Calculated properties

GGA-PBEsol gives Ti₂FeIr₂PdAl₂ [P-4m2, tetragonal] a DOS within ~0.4 eV of EF of 0.537 states/eV per atom, a spin polarization near EF of 19.98 % and a maximum site-projected spin moment of 0.688 μB.

r2SCAN+SOC gives a Laᵢ⁰ center in La₂Pd₆Sn [P-3, trigonal] (27-atom simulation cell) (remark: doubtful: the average over energy may be far from the value at the Fermi level itself, and can even change the other way) a DOS within ~0.4 eV of EF of 0.481 states/eV per atom.

optB88-vdW predicts that a neutral In interstitial in Hf4InTe8 [R-3m] (26-atom cell) has a DOS within ~0.4 eV of EF of 0.414 states/eV per atom.

rev-vdW-DF2 predicts that a Ca_Ba center in Ba₂Sr₂Zn [I4/mmm, tetragonal] (x_Ca = 25%) has a DOS within ~0.4 eV of EF of 1.166 states/eV per atom.

HSE predicts that a Cᵢ⁰ center in Hf₆CN [P-31c, trigonal] (32-atom simulation cell) has a DOS within ~0.4 eV of EF of 0.501 states/eV per atom.

HSE gives a Cl_N center in LaRh₂B₂N [I4/mmm, tetragonal] (1 in every 5 substituted) a DOS within ~0.4 eV of EF of 0.175 states/eV per atom.

r2SCAN+SOC gives a neutral Ga-on-C antisite in Nb4GaC2 [R-3m] (28-atom cell) a DOS within ~0.4 eV of EF of 0.460 states/eV per atom.

BEEF-vdW gives CrNi7 [Fm-3m] a DOS within ~0.4 eV of EF of 1.520 states/eV per atom, a spin polarization near EF of -10.85 % and a maximum site-projected spin moment of 2.131 μB.

r²SCAN predicts that a V_C⁰ center (site 4 of 4) in HfTa₅C₆ [P4/mmm, tetragonal] (48-atom simulation cell) has a DOS within ~0.4 eV of EF of 0.292 states/eV per atom.

GGA-PBEsol predicts that a Ni_W⁰ center in WRu₂Ni [P4/mmm, tetragonal] (32-atom simulation cell) has a DOS within ~0.4 eV of EF of 0.867 states/eV per atom.

GGA-PBEsol predicts that a Mo_Ru center in Ru₂Al₃ [I4/mmm, tetragonal] (1 in every 10 substituted) has a DOS within ~0.4 eV of EF of 0.337 states/eV per atom.

GGA-PBEsol predicts that a Cs_Rb center in elpasolite Rb₂KNiF₆ (1 in every 8 substituted) has a DOS within ~0.4 eV of EF of 0.282 states/eV per atom, a spin polarization near EF of 96.20 %, a net magnetic moment of the simulation cell (spin only) of 4 μB and a maximum site-projected spin moment of 0.789 μB.

r2SCAN+SOC gives a B_C center (site 3 of 3) in Sn₃Si₄C₃ [P1, triclinic] (1 in every 9 substituted) a DOS within ~0.4 eV of EF of 0.115 states/eV per atom.

optB86b-vdW predicts that PtAl₄Ga [P4/mmm, tetragonal] has a DOS within ~0.4 eV of EF of 0.267 states/eV per atom.

GGA-PBEsol gives a Ge_Sb center in Pt₄Pd₃Sb [C2/m, monoclinic] (1 in every 4 substituted) (remark: doubtful: the average over energy may be far from the value at the Fermi level itself, and can even change the other way) a DOS within ~0.4 eV of EF of 0.982 states/eV per atom.

DFT-LDA gives MnCo₃Ga₂ [P4/mmm, tetragonal] a DOS within ~0.4 eV of EF of 0.730 states/eV per atom, a spin polarization near EF of 41.04 % and a maximum site-projected spin moment of 2.555 μB.

GGA-PBEsol gives a V_Zn⁰ center (5-fold site) in Ca₃Cu₃Zn₈ [C2/m, monoclinic] (28-atom simulation cell) a DOS within ~0.4 eV of EF of 0.439 states/eV per atom.

GGA-PBEsol gives a Ti_Ga⁰ center in Ti₂Ru₃Ga [P-3m1, trigonal] (36-atom simulation cell) a DOS within ~0.4 eV of EF of 0.512 states/eV per atom.

GGA-PBEsol predicts that Zn substituting for Pt in Mg6Rh2Pt [P-3m1] (1 in 4) has a DOS within ~0.4 eV of EF of 0.385 states/eV per atom.

r2SCAN-L gives theta-manganese mononitride [I4/mmm, tetragonal] a DOS within ~0.4 eV of EF of 0.367 states/eV per atom and a maximum site-projected spin moment of 3.390 μB. In the lab, MnN (θ, tetragonally distorted rocksalt, I4/mmm) shows an ordered moment of 3.3 μB (for Mn, 298 K, neutron powder diffraction).

HSE predicts that an I_Te center in Sc₆OsTe₂ [P-62m, hexagonal] (1 in every 6 substituted) has a DOS within ~0.4 eV of EF of 0.660 states/eV per atom.

optB88-vdW gives Y4Sb3S [Cmmm] a DOS within ~0.4 eV of EF of 0.279 states/eV per atom.

r2SCAN+SOC predicts that Sc3CoAl3Sn2 [P31m] has a DOS within ~0.4 eV of EF of 0.419 states/eV per atom.

rev-vdW-DF2 predicts that Cu₃AsS₄ [P-43m, cubic] (remark: doubtful: the average over energy may be far from the value at the Fermi level itself, and can even change the other way) has a DOS within ~0.4 eV of EF of 0.410 states/eV per atom.